Calculated properties

1. reaction cyclo[C(CCH)CHCHCHCHCH]* → cyclo[C(CCH)CCHCHCHCH]* + H* on Mo(110) precovered with 10.7 O per nm², 1.12 nm² cell: harmonic transition-state theory on rev-vdW-DF2 (remark: this method missed its lab check on clean surfaces' barriers; the layer rearranges into a higher form than its reference, and a lower one may exist; the layer rearranges into a lower form than its reference; the layer has a lower arrangement that the search missed) log10 of the backward rate constant in s⁻¹ (300 °C, per site at unit coverages) 3.9